DFT results

Crystal  Symmetry  Case  Functional  Remark  Result
BrCoTe  R3m  -  GGA-PBEsol  -  hole effective mass (harmonic mean over directions) 3.272 m_e
GaYZr₂(0 1 0) slab  Cmcm  10.3 Å film  HISS  doubtful: it includes the strain energy of another functional's geometry  surface energy 0.9 J/m^2
LaAl4  Immm  Y substituting for La, 1 in 5  TM  -  N(E) within ~0.4 eV of E_F 0.486 states/eV per atom
calcium chloride  -  thin film exposing the (101) face, about 14 Å thick, with I for the outermost Cl  optB88-vdW  -  E_vac − E_CBM 2.7 eV
orthorhombic CuO₂Sr(1 0 0) slab  -  5.4 Å film  HISS  -  vacuum work function 2.9 eV
AgIn₄  I4/m  -  HISS  -  calculated energy band gap 0.0 eV
scandium vanadate(0 1 0) slab  P2/c  5.2 Å film  GGA-PBEsol  -  E_vac − E_CBM 4.9 eV
GeVZr(0 0 1) slab  I4/mmm  21.6 Å film  GGA-PBEsol  -  N(E) within ~0.2 eV of E_F 0.654 states/eV per atom
NiPPd(1 0 0) slab  P4/nmm  7.1 Å film  r²SCAN  -  surface energy 1.0 J/m^2
As₂C₃Hf₈N₃  P3̄m1  O incorporated on the N sublattice (O_N) (site 1 of 2), 16.7% O  BEEF-vdW  -  N(E) within ~0.4 eV of E_F 0.242 states/eV per atom
CaPt₂Y(1 1 0) slab  Fm3̄m  9.7 Å film  HSEsol  -  vacuum work function 3.1 eV
Hf₆P₂Pt  P6̄2m  -  MACE-MPA-0 (machine-learned potential)  -  atomic volume 19 Å³/atom
Co₃Cu₂Y  P6/mmm  neutral vacancy on the Cu sublattice (V_Cu), 36-atom cell  r²SCAN  -  average nearest-neighbor outward relaxation at the defect site -0.016 Å; largest atomic shift in the host crystal 0.225 Å
AlGe₂LaTi(1 0 0) slab  I4̄m2  8.1 Å film  r2SCAN+SOC  -  vacuum work function 3.8 eV
IrO₄Ru  I4₁md  -  BLYP  -  atomic volume 11 Å³/atom
Ca2Al2O5  Fmmm  In substituting for Al (4-fold site), 1 in 8  optB88-vdW  doubtful: it includes the strain energy of another functional's geometry  substitution energy 4.7 eV